Computed values

DFT-r2SCAN predicts that ZnCdAlGa3O8 [P-1] has a highest Γ-point phonon frequency of the simulation cell of 709.4 cm⁻¹ and a formation energy referenced to the C2/m phases of ZnCdGa4O8 and ZnCdAl4O8 of -5.798 meV/atom.
PET-OMat-S+D3(BJ) (machine-learned potential) gives copper metasilicate [Pmma] (uniaxial [010] strain of +3%, laterally clamped) (remark: not the ground state) an E_strain of 10.18 meV/atom and a uniaxial stress (tension positive) of 9.194 GPa.
DFT-PBEsol gives MgGeN2 [R3m] (remark: without LO-TO splitting) an ω_max(Γ) of 822 cm⁻¹.
PET-MAD-S 1.6+D3(BJ) (machine-learned potential) predicts that InGaPoSe2 [Cc] has a B_0 of 22 GPa.